DFT results

formula & space group & system & theory & result & measured \\
\hline
ZnVO2 & P3m1 & temperature: 300 & Boltzmann equation in PET-OMat, on a structure that the potential relaxed and DFT didn't & κ$_C$/(κ$_P$ + κ$_C$) at 300 K (phonon BTE, ML potential) 2.23 %; τ$_{4ph}$⁻¹/τ$_{tot}$⁻¹ for heat-carrying phonons at T = 300 K (machine-learned potential, Boltzmann equation) 9.5 %; phonon MFP at 50% of cumulative κ$_L$ at 300 K from the Boltzmann transport equation with an MLIP 25.1 nm; phonon thermal conductivity along a at 300 K from the BTE with MLIP force constants 7.88 W/m·K; lattice thermal conductivity along the b axis at 300 K from the Boltzmann transport equation with a machine-learning potential 7.88 W/m·K; lattice thermal conductivity along [001] at 300 K obtained by solving the BTE with MLIP force constants 6.16 W/m·K & - \\
Sc$_3$Hf$_3$Os$_4$Ir$_2$ & P4/mmm & - & DFT (r2SCAN) & calculated band-gap energy 0.0 eV & - \\
TiTaO$_4$ & Cmm2 & - & DFT (r2SCAN) & bulk elastic modulus 221 GPa & - \\
Sc2Mo2C3 & C2/m & (001) surface & DFT (r2SCAN) & WF 4.0 eV & - \\
Nb$_5$TcNi$_2$B$_6$ & Cm & (11-2) surface plane, without spin polarization & DFT-PBEsol & E$_{surf}$ 3.6 J m-2 & - \\
CoCr(BO$_3$)$_2$ & P2/c & - & r²SCAN+U & calculated band-gap energy 1.8 eV & - \\
GaSiSe & R-3m & - & r²SCAN+rVV10 & calculated band-gap energy 1.1 eV & - \\
MgI & P63/mmc & - & r²SCAN+rVV10 & modulus of elasticity in shear 7 GPa; Young's modulus 19 GPa & - \\
Cs$_3$Al$_3$OSe$_4$S & P-1 & - & DFT (r2SCAN) & formation energy -1.6 eV/atom & - \\
HgZn$_2$Te$_3$ & Imm2 & (010) surface plane & DFT (r2SCAN) & E$_{surf}$ 0.2 J m-2 & - \\
Cs$_2$CdSnTe$_4$ & Fddd & (001) surface plane & r²SCAN+rVV10 & E$_{surf}$ 0.2 J m-2 & - \\
β-TaON & P2$_1$/c & - & DFT (r2SCAN) & crystal density 10.95 g/cm3; formation energy with respect to competing phases -53 meV atom⁻¹; E$_{coh}$ per atom 7.37 eV/atom & - \\
V$_3$P$_2$S & P6$_3$/mmc & - & DFT-PBEsol & modulus of elasticity in shear 144 GPa; Young's modulus 346 GPa & - \\
scheelite-type LuVO4 & I41/a & (211) surface & DFT (r2SCAN) & E$_{surf}$ 1.1 J m-2 & - \\
HfTa$_2$Sb & P4$_2$/mmc & (102) surface plane & DFT (r2SCAN) & E$_{surf}$ 1.7 J m-2 & - \\
Sr$_5$Ge$_2$N$_6$ & C2/c & (100) surface plane & DFT (r2SCAN) & VBM depth below vacuum 2.2 eV & - \\
Tl$_2$Ca$_2$O$_5$ & Cmcm & - & hybrid DFT (HSE06) & calculated band-gap energy 2.2 eV & - \\
VSi$_2$ & Fddd & (311) surface plane & DFT (r2SCAN) & WF 4.4 eV & VSi2 (P6222): work function 3.2 eV (298 K) \\
LiNi$_2$Al & Fm-3m & (331) surface plane & DFT (r2SCAN) & WF 4.0 eV & - \\
Cs3CuSiTe3Se & Cm & - & an optimally tuned hybrid (PBE-based) & tuned percentage of short-range HF exchange 37.2 %; spread of the WF selected for tuning 3.33 Å² & - \\
Hg$_2$SiTe$_4$ & I-4 & temperature: 600, bands: hse06, carriers: electrons, doping: 19 & phonons at Γ and the response to a field (r²SCAN+rVV10) & AMSET input static dielectric constant ε$_0$ 17.3; ħω_po 12 meV & - \\
HgGa2Te2 & P-6m2 & - & r²SCAN+rVV10 & crystal density 6.32 g/cm3; E$_{coh}$ per atom 2.64 eV/atom & - \\
FeO & Ama2 & - & r²SCAN+U & crystal density 5.04 g/cm3; formation energy with respect to competing phases 45 meV atom⁻¹ & FeO (Fm-3m): density 5900 kg/m³ (293 K) \\
ordered Mg$_{0.5}$Hg$_{0.5}$Te & R3m & - & r²SCAN+rVV10 & crystal density 5.86 g/cm3; formation energy with respect to competing phases 11 meV atom⁻¹; E$_{coh}$ per atom 2.48 eV/atom & - \\